Computed values

Crystal  Space group  Functional  Remark  ω_max(Γ) [1/cm]
MgSn₈  I4/mmm, no. 139  DFT-PBEsol  without LO-TO splitting  162